First-principles data

Formula & Space group & Case & Method & Remark & Result & expt. \\
\hline
tetragonal Co10 Fe2 Mn2 Ni1 Pd1 & I4/mmm, tetragonal & - & PET-OMat-S (machine-learned potential) & - & polycrystalline shear wave velocity 2.962 km s⁻¹; Debye temperature (elastic) 434.0 K & - \\
K3Zn2HgSb3 & R32 & - & GGA-PBE & - & calculated density 4.396 g/cc; mean NN distance 3.026 Å; a 8.087 Å; unit cell dimension c 16.29 Å; average distance between Hg and its 3 nearest neighbours 2.817 Å; average distance between Zn and its 3 nearest neighbours 2.637 Å & - \\
gallium(II) sulfide (GaS) & - & Br substitutional on S in a sheet, substitution level 1/18 & GGA-PBE & doubtful & work function 3.77 eV & - \\
zircon-type hafnium silicate & - & (110) face, 4.7 Å thin film & r²SCAN & - & computed minimum direct band gap 4.444 eV & - \\
orthorhombic Hf2 Mg1 O5 & Cmcm, orthorhombic & (010) face, 10.3 Å thin film & MACE-MPA-0+D3(BJ) (machine-learned potential) & - & surface energy 1.83 J/m² & - \\
SnGeTe2 & P4/mmm & (110) surface, 12.2 Å film & r²SCAN & - & IP 4.14 eV & - \\
alpha-iron & - & (001) face, 8.5 Å thin film & r²SCAN & - & net magnetization 2.86 μB per atom & - \\
orthorhombic ordered Ta₀.₅Nb₀.₅As₀.₅P₀.₅ & Imm2, orthorhombic & (010) face, 3.4 Å thin film & GGA-PBE & doubtful & work function 4.91 eV & - \\
β-SbO2 & C2/c & (001) surface, 9.1 Å film & revPBE & doubtful: it includes the strain energy of another functional's geometry & surface energy 1.01 J/m² & - \\
fluorite-type cobalt disilicide & Fm3̄m, cubic & neutral Si monovacancy, 24-atom host supercell, Si-rich regime & GGA-PBE & - & energy of formation 2.40 eV & - \\
Al6As5P & P31m & - & HSE & - & computed minimum direct band gap 2.552 eV & - \\
orthorhombic gadolinium scandate & - & (001) face, 5.4 Å thin film & r²SCAN & - & maximum atom-resolved spin moment 6.868 μB & - \\
hexagonal F1 Mg1 N1 Zn1 & P6̄m2, hexagonal & (112̄0) face, 3.5 Å thin film & HSEsol & - & EA 2.53 eV & - \\
orthorhombic ordered In₀.₅Al₀.₅P & Pmc2₁, orthorhombic & (010) face, 13.8 Å thin film & GGA-PBEsol & - & IP 5.37 eV & - \\
orthorhombic ordered K₀.₅Na₀.₅LiTe & Pmma, orthorhombic & (110) face, 4.6 Å thin film & HSE & - & EA 1.67 eV & - \\
AgMg2GaS4 & Pmn21 & - & r²SCAN & - & average volume per atom 22.1 Å³ per atom & - \\
TiNiSi2 & Pmn21 & - & vdW-DF-cx & - & computed band gap 0.00 eV & - \\
α-magnesium & - & neutral single vacancy, 36-atom supercell, elemental reference states & r²SCAN+rVV10 & doubtful: it includes the strain energy of another functional's geometry & energy of formation 1.02 eV & Mg (hcp, P63/mmc): vacancy formation energy = 0.89 eV \\
triclinic I5 La3 Si1 & P1̄, triclinic & (010) face, 8.7 Å thin film & HSE & - & computed band gap 1.00 eV & - \\
orthorhombic ordered ZnS₀.₄Se₀.₄Te₀.₂ & Imm2, orthorhombic & (100) face, 8.0 Å thin film & GGA-PBEsol & - & IP 5.24 eV & - \\
VSn2S6 & C2/m & sheet, 1 layer & LDA & doubtful: it includes the strain energy of another functional's geometry & enthalpy of formation -0.53 eV atom⁻¹ & - \\
tetragonal C1 Hf2 N2 Ti1 & I4mm, tetragonal & Sn substitutional on Ti, substitution level 1/5 & GGA-PBEsol & - & density of states within about 0.4 eV of the Fermi energy 0.286 states/eV per atom & - \\
CuAu-type NaBi & - & (101) face, 8.5 Å thin film & LDA+SOC & - & work function 3.64 eV & - \\
cubic niobium carbide (NbC) & F4̄3m, cubic & (110) face, 6.8 Å thin film & MACE-MPA-0 (machine-learned potential) & - & surface energy 1.81 J/m² & NbC (Fm-3m): mean surface energy = 2.35 J/m² \\